When ZrVSe4 in Pc (-1.2% equibiaxial strain in (001)) is calculated with LDA, the total magnetic moment per atom is 0.17 μB/atom.
When MnS2 (manganese disulphide) in Pa-3 is calculated with PBEsol, the total magnetic moment per atom is 0.33 μB/atom.
We ran LDA (VWN) on Mn (manganese metal) in Fmmm and found that its total magnetic moment per atom is 0.00 μB/atom.
We ran PBEsol on SrMnBi2 in I-4m2 and found that its total magnetic moment per atom is 0.00 μB/atom.
We ran PBEsol on LiFeS2 in P-3m1 and found that its total magnetic moment per atom is 0.25 μB/atom.
We ran r2SCAN on Au3VO4 in C2/c and found that its total magnetic moment per atom is 0.00 μB/atom.
When Co6Cd2CN in P4/mmm is calculated with PBE, the total magnetic moment per atom is 0.59 μB/atom.
We ran PBEsol on CuFeSe2 in P3m1 and found that its total magnetic moment per atom is 0.92 μB/atom.
When Mn3Ru3Ge2 in Amm2 (lattice fixed to that of Mn3Co3Ge2) is calculated with PBE, the total magnetic moment per atom is 0.79 μB/atom.
We ran PBE on NaFe2O3 in P-3m1 (uniaxial ε_[1-100] = +1.5%, ε⊥ = 0) (remark: not the ground state) and found that its total magnetic moment per atom is 1.50 μB/atom.
When Fe3Pt2Ni3 in Pmmm (+0.5% equibiaxial strain in (010)) is calculated with PBEsol, the total magnetic moment per atom is 1.39 μB/atom.
When ordered Ba0.5Sr0.5RuO3 in Imm2 is calculated with TPSS, the total magnetic moment per atom is 0.40 μB/atom.